BaZnOSe [#63], light: lamp, lifetime: 1, gap: HSE06, bands: semilocal / a photovoltaic cell's simulation (drift-diffusion, with HSE06's gap and AMSET on r²SCAN's bands) / photovoltaic efficiency η under lamplight 0.119 % / open-circuit voltage under lamp illumination 1.68 V / J_sc/P_in under the lamp 1 mA/W / FF (lamp illumination) 73 %
corundum-type In2O3 [R-3c], light: lamp, lifetime: 1, gap: HSE06, bands: semilocal / a photovoltaic cell's simulation (drift-diffusion, with HSE06's gap and AMSET on r²SCAN's bands) / photovoltaic efficiency η under lamplight 0.475 % / open-circuit voltage under lamp illumination 1.48 V / J_sc/P_in under the lamp 5 mA/W / FF (lamp illumination) 61 %
SrZnAsF [#129] / a photovoltaic cell's simulation (drift-diffusion, with HSE06's gap and AMSET on r²SCAN's bands) / photovoltaic efficiency η under lamplight 1.02 % / FF (lamp illumination) 59 % / J_sc/P_in under the lamp 52 mA/W / open-circuit voltage under lamp illumination 0.33 V
MgHg2Se3 [Cmc21], light: lamp, lifetime: 1, gap: HSE06, bands: semilocal / a photovoltaic cell's simulation (drift-diffusion, with HSE06's gap and AMSET on r²SCAN+U's bands) / photovoltaic efficiency η under lamplight 4.691 % / open-circuit voltage under lamp illumination 0.20 V / J_sc/P_in under the lamp 456 mA/W / FF (lamp illumination) 51 %